DFT results

With rev-vdW-DF2, we obtain for the transition state for diffusion of C into the Si/Ti-terminated TiSi(210) surface (axes b < c < a, 1.0 C atoms/nm², between its most stable site on the surface and that up to 2.15 Å deep) a vibrational frequency of C in the fixed host (lower of two modes across the path) of 596 cm⁻¹ and a vibrational frequency of C in the fixed host (higher of two modes across the path) of 811 cm⁻¹.
Calculations on the transition state for diffusion of C into the Si-terminated C49-TiSi2(021) surface (axes a < c < b, 1.2 C atoms/nm², between its most stable site on the surface and that up to 2.37 Å deep) with rev-vdW-DF2 (remark: the real surface would probably be partly covered by its own adatoms) yield a vibrational frequency of C in the fixed host (lower of two modes across the path) of 482 cm⁻¹ and a vibrational frequency of C in the fixed host (higher of two modes across the path) of 533 cm⁻¹.